Calculated properties

- CuGa₂Si₄O₁₂ in C2, no. 5: r2SCAN+U+rVV10 formation energy from the elements -2.57 eV atom⁻¹
- Y₂O₂Se in P3̄m1, no. 164: r2SCAN+rVV10 formation energy from the elements -3.47 eV atom⁻¹
- Nb3SbTe3Se2 in Cm: rev-vdW-DF2 formation energy from the elements -0.51 eV atom⁻¹
- ThNi₃ in R3̄m, no. 166: r2SCAN+rVV10 formation energy from the elements -0.38 eV atom⁻¹
- Pb3Bi24HfTe12Se12S4 in Cm: r²SCAN formation energy from the elements -0.36 eV atom⁻¹
- LiMg₄InO₆ in Cmmm, no. 65: r2SCAN+rVV10 formation energy from the elements -2.65 eV atom⁻¹
- Cs₃B₂C₆ in R3̄m, no. 166: r2SCAN+rVV10 formation energy from the elements -0.09 eV atom⁻¹
- Zr₂WRe₃ in R3̄, no. 148: r²SCAN formation energy from the elements -0.35 eV atom⁻¹
- InSbF₆ in R3̄, no. 148: r2SCAN+rVV10 formation energy from the elements -2.57 eV atom⁻¹
- Sr3SnS4 in Pmmm: r2SCAN+rVV10 formation energy from the elements -1.96 eV atom⁻¹
- KGaGe4Se10 in I-4: r2SCAN+rVV10 formation energy from the elements -0.46 eV atom⁻¹
- Ni4Pd5 in Immm: r²SCAN formation energy from the elements 0.01 eV atom⁻¹
- Na₂HgGeS₄ in I4̄, no. 82: r²SCAN formation energy from the elements -0.79 eV atom⁻¹
- LuNb₃O₆ in P6₃/mcm, no. 193: r²SCAN formation energy from the elements -2.97 eV atom⁻¹
- CsMgMnSbO₆ in P1̄, no. 2: GGA-PBEsol formation energy from the elements -1.90 eV atom⁻¹
- CuAl₅O₉ in P3̄, no. 147: r²SCAN formation energy from the elements -2.83 eV atom⁻¹
- Cs₅Sr₂Ta₂O₈F₃ in R3̄m, no. 166: PBE0 formation energy from the elements -2.80 eV atom⁻¹
- Rb2InAsTe in Pbcm: r2SCAN+rVV10 formation energy from the elements -0.80 eV atom⁻¹
- NaSn₂Sb₂ in R3m, no. 160: r2SCAN+rVV10 formation energy from the elements -0.16 eV atom⁻¹
- Zr₄SnB₂N₂ in P6₃mc, no. 186: GGA-PBEsol formation energy from the elements -1.35 eV atom⁻¹
- Hf4V2O13 in C2/c: r²SCAN formation energy from the elements -3.27 eV atom⁻¹
- MgBeSi₂N₄ in I4̄, no. 82: r²SCAN formation energy from the elements -1.29 eV atom⁻¹
- Na₂ZnSiO₄ in Pc, no. 7: r²SCAN formation energy from the elements -2.35 eV atom⁻¹
- In4GaAs5 in I-4m2: r2SCAN+rVV10 formation energy from the elements -0.36 eV atom⁻¹